DFT results

Task: estimate the r²SCAN + spin-orbit coupling result for Ga<sub>5</sub>Ca<sub>3</sub> (#63) (remark: The undoped crystal's own electrons and holes change the coefficient by 10 μV/K or more up to 10²¹ per cm³ at 300 K, up to 10²¹ at 600 K and up to 10²¹ at 900 K, and the second set's often at heavier doping and lower temperature too. Those values hang on the overlap, and on giving electrons and holes the same relaxation time. r2SCAN can close a real gap. HSE06 gives these bands no gap).
Answer: intrinsic electrical conductivity in the c direction divided by the relaxation time at 300 K 120 ×10¹⁸ per Ω m s, intrinsic electrical conductivity in the c direction divided by the relaxation time at 600 K 120 ×10¹⁸ per Ω m s and intrinsic electrical conductivity in the c direction divided by the relaxation time at 900 K 120 ×10¹⁸ per Ω m s

Q: What does r²SCAN+rVV10 give for GaInCu<sub>2</sub>Te<sub>4</sub> (#121)?
A: The mean onsite force constant of the copper atoms is 69 N/m, the mean onsite force constant of the indium atoms is 114 N/m, the mean onsite force constant of the gallium atoms is 122 N/m and the mean onsite force constant of the tellurium atoms is 128 N/m.

Task: estimate the r2SCAN meta-GGA result for Sn<sub>2</sub>PtRuNb<sub>2</sub> (#122).
Answer: effective longitudinal optical phonon frequency 31 meV

Q: What does r2SCAN meta-GGA give for CuZrSi (#62)?
A: The average frequency weighted by the Zr partial VDOS is 174 cm-1, the average frequency weighted by the Cu partial VDOS is 168 cm-1 and the average frequency weighted by the Si partial VDOS is 310 cm-1.

Q: What does HSE06 + spin-orbit coupling give for n-type carriers in Zr<sub>2</sub>N<sub>2</sub>Se (#194)?
A: The Seebeck coefficient S at T = 600 K and doping concentration 1e+18 cm⁻³ is -532 μV K⁻¹, the Seebeck coefficient S at T = 600 K and doping concentration 1e+19 cm⁻³ is -335 μV K⁻¹, the Seebeck coefficient S at T = 600 K and doping concentration 1e+20 cm⁻³ is -152 μV K⁻¹ and the Seebeck coefficient S at T = 600 K and doping concentration 1e+21 cm⁻³ is -46 μV K⁻¹.

Q: What does HSE06 + spin-orbit coupling give for n-type carriers in Ga<sub>2</sub>CuAgO<sub>4</sub> (#187)?
A: The Seebeck coefficient S at T = 600 K and doping concentration 1e+18 cm⁻³ is -490 μV K⁻¹, the Seebeck coefficient S at T = 600 K and doping concentration 1e+19 cm⁻³ is -294 μV K⁻¹ and the Seebeck coefficient S at T = 600 K and doping concentration 1e+20 cm⁻³ is -121 μV K⁻¹.

Q: What does HSE06 hybrid DFT give for MgEr<sub>2</sub>Ge<sub>2</sub> (#127)?
A: The intrinsic S at 300 K is 1 μV K⁻¹, the intrinsic S at 600 K is 2 μV K⁻¹ and the intrinsic S at 900 K is 3 μV K⁻¹.

Task: estimate the HSE06 + spin-orbit coupling result for RhBiSe (#198).
Answer: n<sub>i</sub>(300 K) 1.6e+15 cm⁻³, n<sub>i</sub>(600 K) 8.6e+17 cm⁻³ and n<sub>i</sub>(900 K) 9.7e+18 cm⁻³

Q: What does r2SCAN meta-GGA give for La2GeMoO8 (I-4)?
A: The peak electromechanical coupling k² of the shear thickness mode is 16.0 %, the largest thin-film piezoelectric coefficient e<sub>31</sub>,f is 1.55 C m⁻² and the energy-harvesting figure of merit FOM_max is 16.0 GPa.

Task: estimate the r2SCAN meta-GGA result for SnCr<sub>5</sub>Se<sub>8</sub> (#8).
Answer: mean onsite force constant of the chromium atoms 143 N/m, mean onsite force constant of the tin atoms 25 N/m and mean onsite force constant of the selenium atoms 112 N/m

Task: estimate the r²SCAN+rVV10 result for BeZnTe<sub>2</sub> (#31).
Answer: average frequency weighted by the Zn partial VDOS 147 cm-1, average frequency weighted by the Be partial VDOS 421 cm-1 and average frequency weighted by the Te partial VDOS 119 cm-1

Q: What does r²SCAN+rVV10 and r²SCAN give for ordered CaTe<sub>0.25</sub>Se<sub>0.75</sub> (#13)?
A: The Fröhlich coupling constant α for holes is 1.53, the hole-polaron binding energy E<sub>b</sub> is 48 meV, the polaron-renormalised hole mass is 0.69 m₀ and the effective longitudinal optical phonon frequency is 31 meV.